DFT results

## monoclinic hafnium dioxide, complex formed by Nb substituting for Hf and Sc substituting for Hf, most stable geometry for each charge state
HSEsol results
remark: the supercell may bias an open shell's anisotropy; not checked against measurements
P_min (q = +1, EF at VBM), lowest principal value of the elastic dipole tensor Pij (P > 0 for expansion): -7.9 eV
middle eigenvalue of the elastic dipole tensor, charge state +1, EF at the valence band maximum (positive for lattice expansion): -3.5 eV
P1 in the +1 charge state for EF = Ev (elastic dipole principal values ordered P1 ≥ P2 ≥ P3, positive for dilatation of the crystal): -2.4 eV

## gas-phase dissociative ionization e⁻ + SbH2(NHtBu) → SbH2⁺ + NHtBu + 2 e⁻
PBE0-D3(BJ)//ωB97X-D3(BJ) results
remark: not checked against measurements
0 K thermochemical threshold energy: 10.98 eV

## Pt diffusion in bulk Cu
DFT-r2SCAN results
remark: this method missed its lab check
activation energy for diffusion (including any defect formation energy): 2.31 eV

## Al3Ir (space group P63/mmc, no. 194), cleavage along the (0001) plane, Na3As type structure, separation across a 1.24 Å gap, Al/Al terminations
DFT-r2SCAN results
remark: not checked against measurements; r2SCAN probably overstates the clean faces' magnetism
ideal work of separation W_sep to create two unrelaxed surfaces: 3.21 J m-2
maximum traction under rigid separation: 24.0 GPa
critical opening δc at peak cohesive stress: 0.56 Å
rigid W_sep per broken bond: 0.63 eV

## H diffusion in fcc Ir (bulk)
DFT-r2SCAN results
remark: this method missed its lab check
ΔE_sub of H relative to the most stable H state there: 0.68 eV
ΔE(H_i) relative to the most stable H state there: 0.00 eV

## exchange reaction TiF4(g) + In(CH3)3(g) → Ti(CH3)F3(g) + In(CH3)2F(g)
ωB97M-V//ωB97X-D3(BJ) results
remark: not checked against measurements; the saddle lies below the separated products; a lower saddle may exist
activation enthalpy ΔH‡ at 298 K for the singlet pathway from isolated reactants: -0.1 kJ mol⁻¹

## adsorbate-free TiN(100), one impact of a neutral 35 eV Ar atom, normal impact on a slab at 0 K, aimed 0.1 Å off center in the widest gap between top atoms, with top N atoms 1.40 and 1.58 Å off the incident axis, signed depth from the topmost host atom, negative outward
r2SCAN molecular dynamics results
remark: one trajectory, not a mean
projectile depth at 29.8 fs: -0.48 Å
projectile depth at 52.6 fs: 0.16 Å
projectile depth at 117.1 fs: -0.69 Å
projectile depth at 147.1 fs: -2.01 Å
projectile depth at 170.1 fs: -3.29 Å
projectile depth at 192.6 fs: -4.58 Å

## C on O's site with added H near the interface of amorphous SiO2 on amorphous InGaZnO4 (model 2), 6.6 Å into the amorphous InGaZnO4 from interface 1
DFT-HSE06 results
remark: one site in one model; includes a wider rearrangement of the stack; an unsure charge correction; the passivant doesn't stay bonded at the defect; its depth differs with its charge; not checked against measurements
binding energy versus interstitial H 5.0 Å into amorphous InGaZnO4, positive if bound, p-type limit with EF at the a-InGaZnO4 VBM: 0.42 eV

## amorphous SiO2 with 4.1 OH per nm², reaction O-Si(NCO)3* + H2O → O-Si(NCO)2(OH)* + HNCO (co-reactant's ligand exchange; following O-H* + Si(NCO)4 → O-Si(NCO)3* + HNCO; the grafted Si is bonded to one O of the surface), 1.45 nm² cell
r2SCAN+rVV10 results
remark: one patch of a glass that a learned potential made
lower bound on the imaginary frequency of the transition state: 985 cm-1

## MFM capacitor at V = 0 (film: Pca21 Hf0.5Zr0.5O2 (001), both electrodes: TiN (111) with Ti termination), 8 cation planes thick, ordered alloy, rock-salt TiN strained to fit the film, abrupt single-domain model, polarization counted from cubic fluorite, with W in place of the metal of the electrode's first plane at its top interface, polarized away from the top interface, planes counted from the interface that the polarization points away from
r2SCAN+rVV10 results
remark: not checked against measurements; the film became distorted at an interface
DOS at the Fermi level in cation layer 7: 0.049 per eV per cation
DOS at the Fermi level in cation layer 8: 0.30 per eV per cation

## Mo3Si (space group Pm-3n), Hf migration by the vacancy mechanism, on Mo's site, paired with a vacancy of Mo
PBEsol on r2SCAN geometries results
remark: not checked against measurements
solute–vacancy binding energy (positive = attractive): 0.52 eV

## wurtzite GaN (space group P63mc), Li on Ga's site next to S on N's site, in its lowest form at each charge
DFT-HSE06 results
remark: not checked against measurements
defect level E(+1/0) − Ev, hydrostatic strain with ΔV/V₀ = -1.5%: 0.357 eV
defect level E(+1/0) − Ev, hydrostatic strain with ΔV/V₀ = +1.5%: 0.385 eV
thermodynamic transition level ε(+1/0) relative to the valence band maximum under -2% biaxial strain in the (001) plane: 0.243 eV
thermodynamic transition level ε(+1/0) relative to the valence band maximum under +2% biaxial strain in the (001) plane: 0.363 eV
(+1/0) charge transition level above the VBM at -1% strain under uniaxial stress along [100], most favorable defect orientation: 0.313 eV
(+1/0) charge transition level above the VBM at +1% strain under uniaxial stress along [100], most favorable defect orientation: 0.351 eV

## elementary step OH* → H* + O* over the Si-terminated (210) surface of HfSi (cell axes b < c < a)
r2SCAN+rVV10//rev-vdW-DF2 results
remark: not checked against measurements
surface reaction energy ΔE, each adsorbate in its own cell: -0.77 eV

## Si3N4 (space group P31c), α-Si3N4-type structure, in tension along [10-10], other stresses relaxed
DFT-r2SCAN results
remark: this method missed its lab check
ideal tensile strength (ITS, first local maximum in true stress): 55.0 GPa
ideal strength to Young's modulus ratio: 0.149

## first transition state in the aqueous cleavage of the Si-H bond of SiH3-H by water (helped by NH3), 3 further explicit waters, etchant at 1 mol/L, associative path; at this point: Si-O forms and H transfer
ωB97M-V/SMD//B3LYP-D4 results
Wiberg bond order between the central Si and the leaving H: 0.86
IAO-derived charge of the silicon center: 0.60 e
leaving H atom charge (IAO): -0.24 e
Wiberg bond order (WBO) of the forming silicon–oxygen bond: 0.18

## CH3N* → CH3* + N* on the Ni/Si-terminated NiSi(010) surface (lattice parameters b < a < c)
r2SCAN+rVV10//rev-vdW-DF2 results
remark: the same calculation in rev-vdW-DF2 missed its lab check
forward barrier Ea,fwd, referenced to the adsorbed reactant: 1.80 eV